DFT results

α-alumina, nearest-neighbor Zr_Al–C_O pair, charge 0, spin 1/2, about C1 symmetry, nucleus: O with 3 Al at 1.84 to 1.98 Å and 1 Zr at 2.08 Å, 4.05 Å from the atom with the most spin by DFT-HSE06 → ¹⁷O principal hyperfine coupling constant (smallest in magnitude) -12.4 MHz, ¹⁷O principal hyperfine coupling constant (middle by magnitude) -12.5 MHz, oxygen-17 hyperfine interaction tensor eigenvalue farthest from zero -27.1 MHz, A_iso^core(¹⁷O) 3.71 MHz